vdW-DF2 run on rhombohedral Sc4Ir3 (R-3m) (remark: doubtful: it includes the strain energy of another functional's geometry) finished: formation energy = -1.04 eV/atom
DFT-HSE06 run on BaCrF6 (Fm-3m), spins 120° spiral finished: net magnetic moment = 0.00 μB/atom
DFT-r2SCAN run on monoclinic CoPd2NiGe8 (C2) finished: formation energy = -0.09 eV/atom
DFT-HSE06 run on monoclinic GaInAl2N4 (C2/m), +1.5% uniaxial strain along [001] finished: volume = 9.7 Å³/atom
DFT-PBEsol run on Sn3Pb3C4Ge2 (Pmm2) finished: density of states within about 0.4 eV of the Fermi level = 0.182 states/eV per atom
MACE-MPA-0 (machine-learned potential) run on orthorhombic Ti3MoCo2Si3 (Amm2), +2% biaxial strain in the (001) plane finished: energy relative to the unstrained cell = 10.16 meV/atom, mean in-plane stress, positive in tension = 5.787 GPa
DFT-PBEsol run on hexagonal KRbLa2O4 (P-6m2) finished: hole mass (harmonic mean over directions) = 1.641 m_e, shear modulus (Hill average) = 33.32 GPa, Young's modulus (Hill average) = 86.41 GPa, elastic constant C11 = 160.4 GPa, elastic constant C12 = 59.65 GPa
r2SCAN-L run on trigonal Hf5TaNbC3 (P3m1) finished: density of states within about 0.2 eV of the Fermi level = 0.556 states/eV per atom
DFT (LDA) run on hexagonal Ba3Mg3In2Ga (P-62m) (remark: doubtful) finished: density of states within about 0.2 eV of the Fermi level = 0.823 states/eV per atom
DFT (LDA) run on orthorhombic Sr2IrRhZn4 (Amm2), +1.12% shear strain between [001] and [100] finished: density of states within about 0.2 eV of the Fermi level = 0.498 states/eV per atom
TASK run on NaBrF6 (R-3m) finished: hole mass (harmonic mean over directions) = 1.821 m_e
DFT-r2SCAN run on rhombohedral Ag4Al (R-3m) finished: formation energy = -0.01 eV/atom